Simulation summary

Fe4Ru4AlSi7 in P-43m; DFT-r2SCAN; calculated E_gap 0.0 eV